With rev-vdW-DF2, we obtain for Cu(C2H5) adsorbed on Al/Cu-terminated θ-CuAl2(101) a shortest bond from adsorbate Cu to surface Al of 2.40 Å, a shortest bond from adsorbate Cu to surface Cu of 2.53 Å, a shortest bond from adsorbate C to surface Al of 2.07 Å, a Cu-C bond length within the adsorbate of 2.34 Å, a longest C-H bond length within the adsorbate of 1.13 Å and a C-C bond length within the adsorbate of 1.53 Å.